First-principles data

| Compound | Space group | Functional | Remark | Bulk over shear modulus | Longitudinal sound speed [km/s] | Transverse sound speed [km/s] | Mean sound speed [km/s] | Debye temperature [K] | Minimum lattice thermal conductivity [W/(m K)] |
|---|---|---|---|---|---|---|---|---|---|
| tetragonal Hg19Cs5 | No. 87 | r²SCAN | metallic, and in good metals electrons carry most of the heat | 3.32 | 1.59 | 0.74 | 0.83 | 77 | 0.16 |
| tetragonal Sn2Pt7YP2 | No. 139 | r²SCAN | metallic, and in good metals electrons carry most of the heat | 2.95 | 4.09 | 1.98 | 2.22 | 247 | 0.63 |
| monoclinic Sn2Pd2TiZr | No. 6 | r²SCAN | - | 2.29 | 5.08 | 2.67 | 2.98 | 324 | 0.77 |
| monoclinic BiRbSiS4 | No. 14 | r2SCAN+rVV10 | - | 1.57 | 3.31 | 1.94 | 2.15 | 216 | 0.45 |
| trigonal Mn2RuC6N6 | No. 162 | r²SCAN | - | 2.39 | 6.14 | 3.18 | 3.56 | 439 | 1.2 |
| monoclinic AlCuAg2O4 | No. 10 | r²SCAN | - | 3.09 | 5.87 | 2.79 | 3.14 | 416 | 1.3 |
| monoclinic RhSr8Si2O14 | No. 5 | r²SCAN | - | 2.28 | 5.53 | 2.91 | 3.26 | 397 | 1.1 |
| monoclinic ZnP2S6 | No. 15 | r²SCAN | - | 1.44 | 4.53 | 2.72 | 3.01 | 319 | 0.70 |
| monoclinic AuAg3Sr2 | No. 8 | r²SCAN | metallic, and in good metals electrons carry most of the heat | 2.56 | 3.18 | 1.61 | 1.81 | 184 | 0.41 |
| hexagonal Au2Pt3La | No. 191 | r²SCAN | metallic, and in good metals electrons carry most of the heat | 2.79 | 3.93 | 1.94 | 2.17 | 240 | 0.60 |
| hexagonal Mn3ZnN2 | No. 194 | r²SCAN | metallic, and in good metals electrons carry most of the heat | 1.32 | 6.05 | 3.71 | 4.09 | 548 | 1.5 |
| La3Mg | P4/mmm | r²SCAN | metallic, and in good metals electrons carry most of the heat | 1.67 | 3.00 | 1.73 | 1.92 | 176 | 0.34 |
| hexagonal W8Sn5O22 | No. 176 | r2SCAN+U | - | 1.79 | 3.93 | 2.22 | 2.47 | 307 | 0.81 |
| tetragonal Ga4InSc5 | No. 123 | r²SCAN | metallic, and in good metals electrons carry most of the heat | 2.30 | 4.88 | 2.56 | 2.86 | 317 | 0.77 |
| Sc3InO | Cmcm | r²SCAN | metallic, and in good metals electrons carry most of the heat | 1.46 | 6.22 | 3.72 | 4.12 | 467 | 1.1 |
| monoclinic Zr4CS5 | No. 12 | r²SCAN | metallic, and in good metals electrons carry most of the heat | 1.43 | 5.86 | 3.53 | 3.90 | 431 | 0.99 |
| tetragonal Al8CuY2 | No. 123 | r²SCAN | metallic, and in good metals electrons carry most of the heat | 1.42 | 6.50 | 3.92 | 4.33 | 490 | 1.2 |
| rhombohedral AlGa2Pd4Sc | No. 166 | r²SCAN | metallic, and in good metals electrons carry most of the heat | 3.80 | 4.75 | 2.10 | 2.37 | 285 | 0.81 |
| hexagonal Co6SrO11 | No. 194 | r2SCAN+U | - | 1.80 | 7.58 | 4.28 | 4.76 | 668 | 2.0 |
| Nb10Ga6C | P-31m | r²SCAN | metallic, and in good metals electrons carry most of the heat | 1.74 | 6.22 | 3.55 | 3.94 | 465 | 1.2 |
| cubic BiAuZr6 | No. 200 | r²SCAN | metallic, and in good metals electrons carry most of the heat | 1.87 | 4.62 | 2.58 | 2.87 | 306 | 0.69 |
| Cu4SbP10 | R3m | r²SCAN | metallic, and in good metals electrons carry most of the heat | 1.56 | 6.02 | 3.54 | 3.93 | 446 | 1.1 |
| tetragonal Ni4Sr2GeP3 | No. 115 | r²SCAN | metallic, and in good metals electrons carry most of the heat | 1.79 | 5.59 | 3.17 | 3.52 | 418 | 1.1 |
| MnNi2Ir | I-4m2 | r²SCAN | metallic, and in good metals electrons carry most of the heat | 1.98 | 5.35 | 2.94 | 3.28 | 425 | 1.2 |
| orthorhombic Mo2N | No. 60 | r²SCAN | metallic, and in good metals electrons carry most of the heat | 2.52 | 7.09 | 3.61 | 4.05 | 524 | 1.5 |
| Ti3Fe2Ga3 | P-62m | r²SCAN | metallic, and in good metals electrons carry most of the heat | 1.65 | 5.68 | 3.29 | 3.65 | 444 | 1.1 |
| orthorhombic Pt5SrGe2 | No. 71 | r²SCAN | metallic, and in good metals electrons carry most of the heat | 2.53 | 4.14 | 2.11 | 2.36 | 270 | 0.68 |
| triclinic LiH2C5O4 | No. 2 | r²SCAN | - | 1.63 | 4.39 | 2.55 | 2.83 | 385 | 1.1 |
| tetragonal Zr3Te | No. 82 | r²SCAN | metallic, and in good metals electrons carry most of the heat | 2.62 | 4.81 | 2.42 | 2.71 | 284 | 0.66 |
| orthorhombic Zn2Sc3Y | No. 26 | r²SCAN | metallic, and in good metals electrons carry most of the heat | 1.72 | 5.08 | 2.91 | 3.23 | 343 | 0.77 |
| monoclinic PtGeSeS2 | No. 12 | r2SCAN+rVV10 | - | 1.99 | 2.88 | 1.58 | 1.76 | 185 | 0.42 |
| monoclinic WNbSeS3 | No. 6 | r2SCAN+rVV10 | metallic, and in good metals electrons carry most of the heat | 1.54 | 3.98 | 2.34 | 2.60 | 288 | 0.67 |